According to r2SCAN+rVV10, wurtzite-type AlN with calcium substituted on 8.33% and vanadium on 4.17% of the cation sites (σ = 0, Al42Ca4V2N48 SQS (one configuration), homogeneous P reversal, wurtzite → h-BN-like → inverted wurtzite) has a volume per cation site (at the transition state) of 20.56 Å³, a c/a ratio (at the transition state) of 1.286 and a calculated band gap (at the transition state) of 0.78 eV.

According to r2SCAN with HSE06 band edges, substitutional Br on the As site in ZB GaAs (remark: not converged with the cell's size; spin-orbit coupling matters here, and is left out; a charge may not be stable) has a transition level above valence band (+2/+1) of 1.21 eV, a transition level below conduction band (+2/+1) of 0.15 eV, a transition level above valence band (+1/0) of 1.34 eV and a transition level below conduction band (+1/0) of 0.02 eV.